{"compound": "amorphous InGaZnO4 (cooled at 3 K/ps)", "system": "Zn atom (bonded to 4 O; 3.99 Å from the defect) at interstitial H (charge -1; as a hydroxyl; nearest metals Zn at 2.3 Å, Zn at 2.5 Å, In at 2.6 Å, In at 2.6 Å and Ga at 3.0 Å)", "method": "LAK on r2SCAN geometries", "remark": "such values missed their lab check; a learned potential made the glass; it may ionize in a larger cell; metals trap two of the electrons, and in HSE06 such forms are almost never as stable as charge +1", "C_Q(⁶⁷Zn) [MHz]": -24.5}